| compound | space group | system | method | remark | result | expt. |
|---|---|---|---|---|---|---|
| InAlO3 | R3c, No. 161 | without spin polarization | r2SCAN+U | - | heat of formation -2.61 eV/atom | - |
| HfTi7MnB18 | P6mm | - | r2SCAN | - | B0 254 GPa | - |
| Sr5O4 | P4/nmm, No. 129 | - | r2SCAN | - | heat of formation -2.62 eV/atom | - |
| LiMn2Sn | I4/mmm | - | r2SCAN | - | volume 17.0 Å3/atom | - |
| Mn2Pd5Au5 | C2/m, No. 12 | - | r2SCAN | - | stabilisation energy of spiral magnetic order with respect to the lowest-energy collinear order 0.0 meV per magnetic atom; angular deviation δθ from collinearity for the nearest twisted spin pair in the magnetic spiral 0.00 deg; spin rotation per unit length along the spiral propagation direction 0 ° per nm | - |
| MnPoO3 | Ibca, No. 73 | - | r2SCAN+U | - | crystallographic density Dx 7.31 g/cm^3; energy above the convex hull of competing phases 102 meV atom⁻¹ | - |
| PdPt2Au | R-3m, No. 166 | - | r2SCAN | the magnetic order is undecided | maximum local moment m_max 0.27 μ_B; saturation magnetic polarisation Js 0.11 T; magnitude of the spin polarization at the Fermi level 19 %; energy of the lowest non-ferromagnetic order relative to the ferromagnetic state 0.0 meV per magnetic atom | - |
| MgSn18S41 | P1, No. 1 | scheme: MBD-FI, parts: layers | HSE06+MBD-FI (on r2SCAN+rVV10's structures) | - | exfoliation energy at the HSE06+MBD-FI level 4.9 meV/Å^2 | - |
| wurtzite lithium iodide | - | (10-10) slab | r2SCAN | - | ionization potential (IP) 6.85 eV | LiI (Fm-3m): ionisation energy = 7.3 eV (photoemission threshold) |
| Ba3Mn4Hg2As4 | I4/mmm | - | r2SCAN | - | calculated VBM–CBM gap 0.00 eV | - |
| Fe5Si3 | Pbam, No. 55 | (201) slab | r2SCAN | - | surface energy σ 1.71 J m⁻² | - |
| MgAu2S2 | Pna21, No. 33 | - | r2SCAN+rVV10 | - | heat of formation -0.65 eV/atom | - |
| melanothallite (Cu2OCl2) | - | - | r2SCAN+U | - | maximum local moment m_max 0.62 μ_B; saturation magnetic polarisation Js 0.00 T; energy of the lowest non-ferromagnetic order relative to the ferromagnetic state -13 meV per magnetic atom | ordered moment = 0.64 μB (for Cu, powder neutron diffraction) |
| YSbO4 | P2/c, No. 13 | - | diffusion Monte Carlo on cohesion (with LDA's fixed nodes, against r2SCAN) | - | DMC correction to E_coh 0.16 eV/atom | - |
| Li2Sc3AsS4 | R-3m, No. 166 | - | r2SCAN | - | net spin moment 0.00 μB per atom | - |
| magnesium thiochromite | C2/m, No. 12 | - | r2SCAN+rVV10 | - | heat of formation -1.23 eV/atom | - |
| K2SnO3 | Pnma | gap: HSE06, wavelength: 589, thickness: 500 | r2SCAN with independent particles and HSE06's gap, at long wavelengths | - | n(0) (IPA) 1.70; Δn(ω→0) in the IPA 0.035 | - |
| Cu2SiS3 | Imm2, No. 44 | - | r2SCAN | - | heat of formation -0.54 eV/atom | - |
| Li3Fe2O5 | Cc, No. 9 | - | r2SCAN+U | - | B0 117 GPa | - |
| MnCuZnP2 | C2/m, No. 12 | - | r2SCAN+rVV10 | - | volume 15.8 Å3/atom | - |
| Fe3NS2 | Cmc21, No. 36 | double counting: fixed, bands: pbesol, kelvin: 600 | PBEsol+DMFT at 600 K with a fixed double counting, paramagnetic | - | band gap of the paramagnetic state from DMFT 0.0 eV; maximum persistent local moment μ_loc (one Cartesian component, paramagnetic DMFT) 2.83 μ_B; largest equal-time local moment ⟨m_z²⟩^(1/2) from dynamical mean-field theory (DMFT) 3.06 μ_B | - |
| BaGeO2(SO4) | P-1, No. 2 | - | r2SCAN | - | volume 14.6 Å3/atom | - |
| Ba2LaWO6 | P21/c, No. 14 | - | r2SCAN+U | - | shear modulus G 44 GPa; Young's modulus 118 GPa | - |
| AuScS2 | R-3m, No. 166 | - | r2SCAN+rVV10 | - | volume 22.4 Å3/atom | - |
| Cu5O2(PO4)2 | P-1, No. 2 | - | HSE06 | - | calculated min. direct gap 3.45 eV; crystallographic density Dx 4.47 g/cm^3; energy above the convex hull of competing phases -4 meV atom⁻¹ | - |
| Ti3NbGe2 | Pmm2, No. 25 | - | r2SCAN | - | crystallographic density Dx 6.47 g/cm^3; energy above the convex hull of competing phases -6 meV atom⁻¹; atomization energy per atom 5.37 eV/atom; density of states at the Fermi level 0.31 per eV per atom | - |
| MoRh2 | Cmcm, No. 63 | - | r2SCAN | - | crystallographic density Dx 11.79 g/cm^3; atomization energy per atom 5.76 eV/atom; density of states at the Fermi level 0.666 per eV per atom | - |
| KNH2 | P21/m | - | r2SCAN | - | crystallographic density Dx 1.75 g/cm^3; atomization energy per atom 3.00 eV/atom | density = 1.64 g/cm³ (298 K) |
| Cu2ZrO4 | P-1, No. 2 | - | r2SCAN | - | volume 11.0 Å3/atom | - |
| Sr3ScInSb4 | Pmn21, No. 31 | - | HSE06 | - | net spin moment 0.00 μB per atom | - |
| NbAuSn2 | Ama2, No. 40 | - | the learned potential PET-MAD, at its own relaxed structure and not DFT's | - | mean atomic volume of the MLFF-optimized structure 21.19 Å3/atom; formation energy ΔEf with structures relaxed and evaluated by a machine-learned interatomic potential -0.148 eV/atom; ML-potential decomposition energy (negative if stable, all structures relaxed with the same potential) -3 meV atom⁻¹ | - |
| HfNbMn3Ge | P63mc, No. 186 | (11-20) slab | r2SCAN | - | surface energy σ 1.84 J m⁻² | - |